DFT results

the gas-phase reaction FeCpH(CO)2 → FeH(CO)2 + Cp; PBE0-D3(BJ) (remark: not checked against measurements; a ground state's spin is unsure); bond dissociation enthalpy at 298 K 388.9 kJ/mol; reaction entropy at 298 K and 1 bar 252 J/(mol K)